NTaTi (space group Pnma, no. 62) by DFT (r2SCAN) → elastic constant (C44) 109 GPa, elastic constant (C55) 103 GPa, elastic constant (C66) 131 GPa
C24H31BN9Tl (space group R3m, no. 160) by r2SCAN+rVV10 (remark: elastically unstable) → elastic constant (C11) 23.1 GPa, elastic constant (C12) 15.8 GPa, elastic constant (C13) 2.7 GPa, elastic constant (C33) 25.0 GPa, elastic constant (C44) 0.4 GPa, elastic constant (C14) -3.2 GPa
Ag2In8Ga (space group C2/m) by DFT (r2SCAN) → elastic constant (C11) 51.5 GPa, elastic constant (C12) 40.1 GPa, elastic constant (C13) 47.4 GPa, elastic constant (C22) 56.1 GPa, elastic constant (C23) 35.8 GPa, elastic constant (C33) 61.8 GPa
Ca5MgGa6 (space group Immm) by DFT (r2SCAN) → elastic constant (C44) 41.6 GPa, elastic constant (C55) 10.6 GPa, elastic constant (C66) 30.1 GPa